Computed values

| crystal | symmetry | functional | remark | alloy formation enthalpy from the Fm-3m parent compounds Ba2MgMoO6 and Ca2MgMoO6 [meV/atom] |
|---|---|---|---|---|
| BaCaMgMoO6 | F-43m | DFT-HSE06 | doubtful: the cell and its end members may not have kept one structure | 17.78 |